First-principles data

Calculations on CuFeP₂O₇ (space group P1) with r2SCAN+U yield a 11 component of the elastic stiffness tensor in Voigt notation of 167 GPa, a 12 component of the elastic stiffness tensor in Voigt notation of 114 GPa, a 13 component of the elastic stiffness tensor in Voigt notation of 83.8 GPa, a 22 component of the elastic stiffness tensor in Voigt notation of 223 GPa, a 23 component of the elastic stiffness tensor in Voigt notation of 120 GPa and a 33 component of the elastic stiffness tensor in Voigt notation of 156 GPa.